Calculations on the (010) surface of SrCuCo2F8 (space group Cmmm) (10.8 Å film) with HISS yield a calculated E_gap of 3.47 eV.
Calculations on a (100)-oriented slab of Au8Ag3 (thickness ≈ 13 Å, indexed as {510} in the underlying cubic cell, Hg substituted for the outermost Au) with HISS yield a calculated E_gap of 0.00 eV.
With LDA, we obtain for CoPdNi4 (space group P4mm) a calculated E_gap of 0.00 eV.
Calculations on LaCeNi2Bi2 (space group P-4m2) with PBEsol yield a calculated E_gap of 0.00 eV.
Calculations on a nanosheet of Cu2Sb2S5 (space group C2/m, monoclinic) (layer count 1) with PBEsol+DMFT yield a calculated E_gap of 0.00 eV.
With HSE06, we obtain for the Ti2Ta2Zn(010) surface (space group Fmmm, orthorhombic) (6.5 Å slab) a calculated E_gap of 0.00 eV.
With AM05, we obtain for ordered Ba0.5Sr0.5Sn0.5Ge0.5 (space group C2, monoclinic) a calculated E_gap of 0.00 eV.
With HSE06, we obtain for Fe3Co5 (space group P3m1, trigonal) a calculated E_gap of 0.00 eV.